With CHGNet 0.3.0 (machine-learned potential), we obtain for Fe5Hf (F-43m) (pressure: 5 GPa) a volume of 12.6 Å^3/atom.